Computed values

orthorhombic Sc₃Se₂S [Immm], -1% strain applied along the [001] axis by hybrid DFT (HSE06) => lowest optical phonon at the zone centre (negative if imaginary) 93.90 cm⁻¹
rhombohedral SnInAg₂Sb₂ [R3m], -0.75% strain applied along the [0001] axis by PET-OMat-S (machine-learned potential) => lowest optical phonon at the zone centre (negative if imaginary) 26.85 cm⁻¹